Li on C's site in 4H-SiC (P63mc) (4H polytype, quasi-cubic (k) C site, charge +1, Li relaxed off the site, like an interstitial beside a vacancy) was studied in r²SCAN + T-matrix (remark: not checked against measurements; the defect's scattering is probably a little low; a charged defect's resonance can depend on the cell's size), where its minimum resonant phonon-scattering frequency, sharp or broad, from the phase shifts δ(ω) equals 5.2 THz.